{"compound": "4H-SiC", "space_group": "P63mc", "system": "F_{i}–C_{i} center, in its lowest form at each charge", "method": "DFT-HSE06", "remark": "the spin is unsure; not checked against measurements", "lowest of the three principal elastic dipole components, charge -1, Fermi level pinned to the VBM (positive = lattice dilation) [eV]": 17.2, "median eigenvalue of P_ij for q = -1 and E_F = E_v (positive = lattice expansion) [eV]": 24.2, "largest eigenvalue of the defect force-dipole tensor at charge -1, with the Fermi level at the valence band edge (positive when the defect expands the lattice) [eV]": 33.9}
{"compound": "fluorinated monoclinic HfO2(-111), with 18.3 F per nm²", "system": "one impact of a neutral 25 eV Ar atom, incident at 55° from the normal, on a line that passes 1.61 Å from F 1.2 Å above the top and 1.79 Å from F 0.3 Å above the top, slab at 0 K, at the moment of the greatest force on the projectile", "method": "r²SCAN molecular dynamics", "remark": "one trajectory, not a mean", "force on the incident particle [eV/Å]": 20.6, "distance r from the incident particle to the nearest F atom [Å]": 1.66, "projectile depth coordinate measured from the host's highest atom (positive into the solid) [Å]": -1.28, "projectile KE [eV]": 8.34}
{"compound": "bare β-Si3N4(0001)", "system": "C atom (bonded to 2 C and F) of intact adsorbed hexafluorobutadiene, coverage 0.67 per nm²", "method": "r²SCAN ΔSCF on r²SCAN+rVV10 geometries", "remark": "not checked against measurements; the surface is metastable, as it has a lower form; at best metastable, as a reacted form is lower", "initial-state part of the C 1s shift (relative to C bonded to 2 C and F in gaseous C4F6) [eV]": 1.30}
{"compound": "TaN(001)/amorphous Al2O3/TaN(001) with an excess of 4.8 O atoms nm⁻²", "system": "O atom (bonded to 3 Al at 1.75 to 1.80 Å; 2.6 Å from the defect's centre; 4.3 Å into the amorphous Al2O3 from the electrode's outer plane) at interstitial F (2.0 Å into the amorphous Al2O3 from the electrode's outer plane) in a stack", "method": "r²SCAN ΔSCF", "remark": "atoms' shifts narrowly missed their lab check; one small model of the interface; the stack has a lower, rebuilt form", "O 1s core-level shift relative to the same atom in the defect-free structure [eV]": 0.34}
{"compound": "Si(100)-2×1 fully covered by F-Si-Si-F dimers", "system": "one impact of a neutral 25 eV F atom, incident along the normal, on a line that passes 1.31 Å from Si 2.5 Å below the top and 0.63 Å from Si 3.9 Å below the top, slab at 0 K, depths below the host's highest atom, negative above it", "method": "r²SCAN molecular dynamics", "remark": "one trajectory, not a mean", "ΔE_pot at 542.8 fs [eV]": 9.49}
{"compound": "clean Mo(110) surface", "system": "C atom (bonded to 3 H and N; one of 8 alike) of intact adsorbed Hf(NMe2)4, coverage 0.89 per nm²", "method": "r²SCAN ΔSCF on r²SCAN+rVV10 geometries", "remark": "not checked against measurements", "initial-state part of the C 1s shift (relative to C bonded to 3 H and N in gaseous Hf(NMe2)4, a mean over 8 such atoms, after adding the adsorbate-free surface's work function) [eV]": 1.83}
{"compound": "amorphous In-Ga mixed oxide with a molar In-to-Ga ratio of 1:2", "system": "In atom (bonded to 5 O; to 6 O without the defect; 3.50 Å from the defect) at an O vacancy (charge +2; the missing O was bonded to 1 In and 2 Ga; nearest metals Ga at 2.1 Å, Ga at 2.4 Å, Ga at 2.8 Å, In at 3.2 Å and Ga at 3.4 Å)", "method": "HSE06 on r²SCAN geometries", "remark": "such values missed their lab check, which had only other elements; a learned potential made the glass; includes a lasting rearrangement of the glass", "indium-115 quadrupolar coupling C_Q [MHz]": 143}
{"compound": "clean wurtzite ZnO(10-10)", "system": "ordered monolayer of the amine C12H27N (R-NH2 → RNH2*, R = dodecyl), 2.98 molecules per nm², 1 per cell", "method": "optB88-vdW on rev-vdW-DF2 geometries", "remark": "not checked against measurements", "ΔE_rxn per molecule (vs uncoated surface + gas, negative if favourable) [eV]": -2.86}
{"compound": "a shorted capacitor of wurtzite Zn0.67Mg0.33O (0001) between N-ended VN(111) electrodes", "system": "8 cation planes thick, ordered alloy with zigzag chains of the rarer cation, rock-salt VN strained to fit the film, abrupt single-domain model", "method": "HSE06 band edges on the r²SCAN+rVV10 line-up", "remark": "this method missed its lab check; an electrode reconstructed", "n-type Schottky barrier with polarisation pointing away from the interface [eV]": 0.74, "φ_Bn at the interface where P points from the film into the electrode [eV]": 1.23, "hole Schottky barrier height with polarization pointing away from the interface [eV]": 2.71, "hole Schottky barrier height with polarization pointing toward the interface [eV]": 2.22}
{"compound": "amorphous Ga-Zn oxide (Ga:Zn = 1:5)", "system": "Zn atom (bonded to 4 O; 3.71 Å from the defect) at an O vacancy holding two H (charge 0; as two H on metals; the missing O was bonded to 4 Zn; nearest metals Zn at 1.6 Å, Zn at 2.1 Å, Zn at 2.1 Å, Zn at 2.7 Å and Zn at 3.5 Å)", "method": "LAK on r²SCAN geometries", "remark": "such values missed their lab check; a learned potential made the glass; includes a lasting rearrangement of the glass", "⁶⁷Zn quadrupole coupling C_Q (eQV_zz/h) [MHz]": 10.0}
{"compound": "(EtCp)Al(N(CH3)2)2(ads) on the aluminum/ruthenium-terminated (110) face of RuAl", "method": "detailed balance with unit sticking on optB88-vdW//rev-vdW-DF2", "remark": "the same calculation in rev-vdW-DF2 missed its lab check on binding energies; an adsorbate's ring lies on the surface, and has nearly left its metal", "lg(k_des/s⁻¹) at T = 200 °C": -19.9, "lg(k_des/s⁻¹) at T = 300 °C": -12.4, "lg(k_des/s⁻¹) at T = 400 °C": -7.2}
{"compound": "isolated Nb adatom at the A-type step (square microfacet) of Pt(111)", "method": "RPBE", "remark": "the adatom is metastable, as it's lower once it enters or rearranges the surface", "adatom energy at the step bottom relative to the terrace [eV]": -1.377}